compound & symmetry & system & theory & remark & result \\
\hline
monoclinic Tl₂HfSe₃ & P2₁/m & (010) slab, 7.9 Å slab & DFT-PBEsol & - & conduction band minimum below the vacuum level 3.60 eV \\
RbK2Bi & P-6m2 & (11-20) surface, 6.2 Å film & r2SCAN+D4 & - & conduction band minimum below the vacuum level 1.77 eV \\
trigonal EuAl₂Ge₂ & P3̄m1 & neutral Al-on-Eu antisite (Al_Eu), 30-site supercell, all Δμ = 0 relative to the elemental phases & MACE-MPA-0 (machine-learned potential) & - & E_form 2.79 eV \\
Ti4SnPN2 & P-6m2 & (11-20) surface, 4.7 Å film & rev-vdW-DF2 & doubtful: it includes the strain energy of another functional's geometry & surface energy per unit area 1.92 J/m^2 \\